Calculations on a Ga atom (neighbours O at 1.87, 1.88, 1.90 and 1.95 Å; nearest metal In at 3.01 Å; 2.47 Å from the defect) at interstitial H (charge +1; as a hydroxyl; nearest metals Ga at 2.5 Å, In at 2.6 Å, In at 2.8 Å, Zn at 2.8 Å and Ga at 2.8 Å) in non-crystalline InGaZnO₄ with r2SCAN meta-GGA (remark: such values missed their lab check; a learned potential made the glass) yield a quadrupole coupling C_Q of ⁷¹Ga of -23.9 MHz and a field-gradient asymmetry η of 0.61.